Computed values

PdSb$_2$Zr$_6$ [P$\bar{6}$2m] was studied in phonons alone in PBEsol, at 300 K, where its electron λ$_{mfp}$(300 K) equals 4.1 nm.
Within r2SCAN, gallium antimonate [Cmmm] (gap: HSE06, wavelength: 589, thickness: 500) is found to have a computed Kane parameter E$_p$ for the transition across the lowest direct bandgap of 0.00 eV.
Within r2SCAN, CaMg2N2 [P-3m1] is found to have a heat of formation of -0.98 eV/atom.
Within r²SCAN+rVV10, Ba2SrCd2As4 [C2/m] is found to have a crystallographic density D$_x$ of 5.77 g/cm^3, a formation energy ΔE$_{cp}$ relative to the most competing phases of -5 meV/atom, a crystal binding energy relative to isolated atoms of 3.42 eV/atom and a density of states at the Fermi energy of 0.06 per eV per atom.